Calculated properties

* CaCoF<sub>6</sub>Sr (P-31c, trigonal): r2SCAN+U shifted to the HSE06 gap threshold energy for direct absorption of 1 per micrometer 7.81 eV, computed absorption onset relative to the band gap 2.55 eV, threshold energy for direct absorption of 10 per micrometer 8.22 eV, linear absorption coefficient (direct transitions, 589 nm) 0.00 per μm, limiting efficiency of a 0.5-micrometre-thick solar cell based on the direct absorption spectrum 0.0 %
* Al<sub>8</sub>BeMg<sub>3</sub>O<sub>16</sub> (P6<sub>3</sub>mc, hexagonal): r2SCAN shifted to the HSE06 gap threshold energy for direct absorption of 1 per micrometer 7.30 eV, computed absorption onset relative to the band gap 0.03 eV, threshold energy for direct absorption of 10 per micrometer 7.96 eV, linear absorption coefficient (direct transitions, 589 nm) 0.00 per μm, limiting efficiency of a 0.5-micrometre-thick solar cell based on the direct absorption spectrum 0.0 %
* Ba<sub>9</sub>La<sub>3</sub>Mg<sub>5</sub>Nb<sub>7</sub>O<sub>36</sub> (Pmm2, orthorhombic): r2SCAN shifted to the HSE06 gap threshold energy for direct absorption of 1 per micrometer 4.43 eV, computed absorption onset relative to the band gap 0.47 eV, threshold energy for direct absorption of 10 per micrometer 4.95 eV, linear absorption coefficient (direct transitions, 589 nm) 0.00 per μm, limiting efficiency of a 0.5-micrometre-thick solar cell based on the direct absorption spectrum 0.0 %
* CaO<sub>12</sub>S<sub>3</sub>Zr (R3c, rhombohedral): r2SCAN shifted to the HSE06 gap threshold energy for direct absorption of 1 per micrometer 5.94 eV, computed absorption onset relative to the band gap 0.03 eV, threshold energy for direct absorption of 10 per micrometer 6.13 eV, linear absorption coefficient (direct transitions, 589 nm) 0.00 per μm, limiting efficiency of a 0.5-micrometre-thick solar cell based on the direct absorption spectrum 0.0 %
* C<sub>12</sub>H<sub>20</sub>N<sub>2</sub>O<sub>2</sub>S (P2<sub>1</sub>, monoclinic): r2SCAN+rVV10 shifted to the HSE06 gap threshold energy for direct absorption of 1 per micrometer 5.45 eV, computed absorption onset relative to the band gap 0.02 eV, threshold energy for direct absorption of 10 per micrometer 5.45 eV, linear absorption coefficient (direct transitions, 589 nm) 0.00 per μm, limiting efficiency of a 0.5-micrometre-thick solar cell based on the direct absorption spectrum 0.0 %
* CO2 (P42/mnm): r2SCAN+rVV10 shifted to the HSE06 gap threshold energy for direct absorption of 1 per micrometer 9.29 eV, computed absorption onset relative to the band gap 0.86 eV, threshold energy for direct absorption of 10 per micrometer 9.91 eV, linear absorption coefficient (direct transitions, 589 nm) 0.00 per μm, limiting efficiency of a 0.5-micrometre-thick solar cell based on the direct absorption spectrum 0.0 %
* bismuth(III) chloride (P-31m, trigonal): r2SCAN+rVV10 shifted to the HSE06 gap threshold energy for direct absorption of 1 per micrometer 4.10 eV, computed absorption onset relative to the band gap 0.17 eV, threshold energy for direct absorption of 10 per micrometer 4.46 eV, linear absorption coefficient (direct transitions, 589 nm) 0.00 per μm, limiting efficiency of a 0.5-micrometre-thick solar cell based on the direct absorption spectrum 0.0 %
* K2Zn3S4 (Ibam): r2SCAN shifted to the HSE06 gap threshold energy for direct absorption of 1 per micrometer 3.85 eV, computed absorption onset relative to the band gap 0.08 eV, threshold energy for direct absorption of 10 per micrometer 4.68 eV, linear absorption coefficient (direct transitions, 589 nm) 0.00 per μm, limiting efficiency of a 0.5-micrometre-thick solar cell based on the direct absorption spectrum 0.2 %
* Mg(NO<sub>3</sub>)<sub>2</sub>·2H<sub>2</sub>O (P2<sub>1</sub>/c, monoclinic): r2SCAN+rVV10 shifted to the HSE06 gap threshold energy for direct absorption of 1 per micrometer 5.65 eV, computed absorption onset relative to the band gap 0.10 eV, threshold energy for direct absorption of 10 per micrometer 6.50 eV, linear absorption coefficient (direct transitions, 589 nm) 0.00 per μm, limiting efficiency of a 0.5-micrometre-thick solar cell based on the direct absorption spectrum 0.0 %
* Cl<sub>3</sub>H<sub>6</sub>O<sub>6</sub>Rb<sub>3</sub>Te (R-3c, rhombohedral): r2SCAN shifted to the HSE06 gap threshold energy for direct absorption of 1 per micrometer 5.31 eV, computed absorption onset relative to the band gap 0.06 eV, threshold energy for direct absorption of 10 per micrometer 5.96 eV, linear absorption coefficient (direct transitions, 589 nm) 0.00 per μm, limiting efficiency of a 0.5-micrometre-thick solar cell based on the direct absorption spectrum 0.0 %
* C10H22O4SeSn2 (P-1): r2SCAN+rVV10 shifted to the HSE06 gap threshold energy for direct absorption of 1 per micrometer 5.00 eV, computed absorption onset relative to the band gap 0.01 eV, threshold energy for direct absorption of 10 per micrometer 6.33 eV, linear absorption coefficient (direct transitions, 589 nm) 0.00 per μm, limiting efficiency of a 0.5-micrometre-thick solar cell based on the direct absorption spectrum 0.0 %
* BiMnO<sub>6</sub>SbSr (Pc, monoclinic): r2SCAN+U shifted to the HSE06 gap threshold energy for direct absorption of 1 per micrometer 3.90 eV, computed absorption onset relative to the band gap 0.19 eV, threshold energy for direct absorption of 10 per micrometer 4.18 eV, linear absorption coefficient (direct transitions, 589 nm) 0.00 per μm, limiting efficiency of a 0.5-micrometre-thick solar cell based on the direct absorption spectrum 0.1 %
* MgZn3O4 (Pmn21): r2SCAN shifted to the HSE06 gap threshold energy for direct absorption of 1 per micrometer 3.23 eV, computed absorption onset relative to the band gap 0.02 eV, threshold energy for direct absorption of 10 per micrometer 3.90 eV, linear absorption coefficient (direct transitions, 589 nm) 0.00 per μm, limiting efficiency of a 0.5-micrometre-thick solar cell based on the direct absorption spectrum 2.6 %
* BHSe (C2/m, monoclinic): r2SCAN+rVV10 shifted to the HSE06 gap threshold energy for direct absorption of 1 per micrometer 3.63 eV, computed absorption onset relative to the band gap 0.37 eV, threshold energy for direct absorption of 10 per micrometer 5.58 eV, linear absorption coefficient (direct transitions, 589 nm) 0.00 per μm, limiting efficiency of a 0.5-micrometre-thick solar cell based on the direct absorption spectrum 0.9 %
* HIK (R3m, rhombohedral): r2SCAN shifted to the HSE06 gap+SOC threshold energy for direct absorption of 1 per micrometer 5.19 eV, computed absorption onset relative to the band gap 0.02 eV, threshold energy for direct absorption of 10 per micrometer 5.64 eV, linear absorption coefficient (direct transitions, 589 nm) 0.00 per μm, limiting efficiency of a 0.5-micrometre-thick solar cell based on the direct absorption spectrum 0.0 %
* Br<sub>8</sub>Na<sub>2</sub>Pb<sub>3</sub> (C2/m, monoclinic): r2SCAN shifted to the HSE06 gap+SOC threshold energy for direct absorption of 1 per micrometer 3.27 eV, computed absorption onset relative to the band gap 0.04 eV, threshold energy for direct absorption of 10 per micrometer 3.65 eV, linear absorption coefficient (direct transitions, 589 nm) 0.00 per μm, limiting efficiency of a 0.5-micrometre-thick solar cell based on the direct absorption spectrum 2.4 %
* Br<sub>6</sub>Na<sub>2</sub>RbU (R3, rhombohedral): r2SCAN+U shifted to the HSE06 gap threshold energy for direct absorption of 1 per micrometer 3.19 eV, computed absorption onset relative to the band gap 0.04 eV, threshold energy for direct absorption of 10 per micrometer 3.46 eV, linear absorption coefficient (direct transitions, 589 nm) 0.00 per μm, limiting efficiency of a 0.5-micrometre-thick solar cell based on the direct absorption spectrum 2.0 %
* CrSbO4 (I-4m2): r2SCAN+U shifted to the HSE06 gap threshold energy for direct absorption of 1 per micrometer 3.23 eV, computed absorption onset relative to the band gap 0.19 eV, threshold energy for direct absorption of 10 per micrometer 4.26 eV, linear absorption coefficient (direct transitions, 589 nm) 0.00 per μm, limiting efficiency of a 0.5-micrometre-thick solar cell based on the direct absorption spectrum 2.4 %
* Rb3BrF2 (Immm): r2SCAN+rVV10 shifted to the HSE06 gap threshold energy for direct absorption of 1 per micrometer 6.01 eV, computed absorption onset relative to the band gap 0.20 eV, threshold energy for direct absorption of 10 per micrometer 6.81 eV, linear absorption coefficient (direct transitions, 589 nm) 0.00 per μm, limiting efficiency of a 0.5-micrometre-thick solar cell based on the direct absorption spectrum 0.0 %
* Cl<sub>2</sub>H<sub>2</sub>Mn (C2/m, monoclinic): r2SCAN+U+rVV10 shifted to the HSE06 gap threshold energy for direct absorption of 1 per micrometer 6.48 eV, computed absorption onset relative to the band gap 1.85 eV, threshold energy for direct absorption of 10 per micrometer 6.62 eV, linear absorption coefficient (direct transitions, 589 nm) 0.00 per μm, limiting efficiency of a 0.5-micrometre-thick solar cell based on the direct absorption spectrum 0.0 %
* Ce<sub>2</sub>K<sub>2</sub>S<sub>6</sub>U (C2/m, monoclinic): r2SCAN+rVV10 shifted to the HSE06 gap threshold energy for direct absorption of 1 per micrometer 2.85 eV, computed absorption onset relative to the band gap 0.00 eV, threshold energy for direct absorption of 10 per micrometer 2.85 eV, linear absorption coefficient (direct transitions, 589 nm) 0.00 per μm, limiting efficiency of a 0.5-micrometre-thick solar cell based on the direct absorption spectrum 3.9 %
* CsLaCuCl5 (C2/c): r2SCAN+rVV10 shifted to the HSE06 gap threshold energy for direct absorption of 1 per micrometer 3.91 eV, computed absorption onset relative to the band gap 0.02 eV, threshold energy for direct absorption of 10 per micrometer 4.05 eV, linear absorption coefficient (direct transitions, 589 nm) 0.00 per μm, limiting efficiency of a 0.5-micrometre-thick solar cell based on the direct absorption spectrum 0.1 %
* NpO<sub>8</sub>Se<sub>2</sub>Sr (P-1, triclinic): r2SCAN shifted to the HSE06 gap threshold energy for direct absorption of 1 per micrometer 3.64 eV, computed absorption onset relative to the band gap 0.48 eV, threshold energy for direct absorption of 10 per micrometer 4.18 eV, linear absorption coefficient (direct transitions, 589 nm) 0.00 per μm, limiting efficiency of a 0.5-micrometre-thick solar cell based on the direct absorption spectrum 0.8 %
* Gd3NbO7 (Cmcm): r2SCAN shifted to the HSE06 gap threshold energy for direct absorption of 1 per micrometer 4.66 eV, computed absorption onset relative to the band gap 0.35 eV, threshold energy for direct absorption of 10 per micrometer 5.15 eV, linear absorption coefficient (direct transitions, 589 nm) 0.00 per μm, limiting efficiency of a 0.5-micrometre-thick solar cell based on the direct absorption spectrum 0.0 %
* Cs<sub>2</sub>O<sub>7</sub>Pa<sub>2</sub>Sr (I4/mmm, tetragonal): r2SCAN shifted to the HSE06 gap threshold energy for direct absorption of 1 per micrometer 5.45 eV, computed absorption onset relative to the band gap 0.39 eV, threshold energy for direct absorption of 10 per micrometer 5.97 eV, linear absorption coefficient (direct transitions, 589 nm) 0.00 per μm, limiting efficiency of a 0.5-micrometre-thick solar cell based on the direct absorption spectrum 0.0 %
* C<sub>6</sub>H<sub>8</sub>ClN<sub>3</sub>O<sub>2</sub> (P2<sub>1</sub>/c, monoclinic): r2SCAN+rVV10 shifted to the HSE06 gap threshold energy for direct absorption of 1 per micrometer 3.45 eV, computed absorption onset relative to the band gap 0.09 eV, threshold energy for direct absorption of 10 per micrometer 3.58 eV, linear absorption coefficient (direct transitions, 589 nm) 0.00 per μm, limiting efficiency of a 0.5-micrometre-thick solar cell based on the direct absorption spectrum 1.5 %
* Ca2MnCl6 (Pnnm): r2SCAN+U+rVV10 shifted to the HSE06 gap threshold energy for direct absorption of 1 per micrometer 6.36 eV, computed absorption onset relative to the band gap 0.82 eV, threshold energy for direct absorption of 10 per micrometer 6.78 eV, linear absorption coefficient (direct transitions, 589 nm) 0.00 per μm, limiting efficiency of a 0.5-micrometre-thick solar cell based on the direct absorption spectrum 0.0 %
* B<sub>5</sub>CeO<sub>10</sub>Zn (P2<sub>1</sub>/c, monoclinic): r2SCAN+U shifted to the HSE06 gap threshold energy for direct absorption of 1 per micrometer 6.93 eV, computed absorption onset relative to the band gap 2.23 eV, threshold energy for direct absorption of 10 per micrometer 8.49 eV, linear absorption coefficient (direct transitions, 589 nm) 0.00 per μm, limiting efficiency of a 0.5-micrometre-thick solar cell based on the direct absorption spectrum 0.0 %
* magnesium selenide (R3m, rhombohedral): r2SCAN+rVV10 shifted to the HSE06 gap threshold energy for direct absorption of 1 per micrometer 3.72 eV, computed absorption onset relative to the band gap 0.05 eV, threshold energy for direct absorption of 10 per micrometer 4.83 eV, linear absorption coefficient (direct transitions, 589 nm) 0.00 per μm, limiting efficiency of a 0.5-micrometre-thick solar cell based on the direct absorption spectrum 0.5 %
* Pb2RhF7 (P21/c): r2SCAN shifted to the HSE06 gap threshold energy for direct absorption of 1 per micrometer 4.09 eV, computed absorption onset relative to the band gap 0.18 eV, threshold energy for direct absorption of 10 per micrometer 5.80 eV, linear absorption coefficient (direct transitions, 589 nm) 0.00 per μm, limiting efficiency of a 0.5-micrometre-thick solar cell based on the direct absorption spectrum 0.0 %
* Cs<sub>3</sub>F<sub>6</sub>N<sub>3</sub>O<sub>9</sub>Sb<sub>2</sub> (C2/c, monoclinic): r2SCAN shifted to the HSE06 gap threshold energy for direct absorption of 1 per micrometer 4.70 eV, computed absorption onset relative to the band gap 0.02 eV, threshold energy for direct absorption of 10 per micrometer 4.74 eV, linear absorption coefficient (direct transitions, 589 nm) 0.00 per μm, limiting efficiency of a 0.5-micrometre-thick solar cell based on the direct absorption spectrum 0.0 %
* AgBi<sub>2</sub>O<sub>6</sub>Ta (P2<sub>1</sub>/c, monoclinic): r2SCAN shifted to the HSE06 gap threshold energy for direct absorption of 1 per micrometer 3.89 eV, computed absorption onset relative to the band gap 0.67 eV, threshold energy for direct absorption of 10 per micrometer 4.23 eV, linear absorption coefficient (direct transitions, 589 nm) 0.00 per μm, limiting efficiency of a 0.5-micrometre-thick solar cell based on the direct absorption spectrum 0.2 %